DFT results

Task: estimate the MEAM (force field) result for MnFe5Ni2 (I4/mmm) (remark: without LO-TO splitting).
Answer: top optical phonon 284 cm⁻¹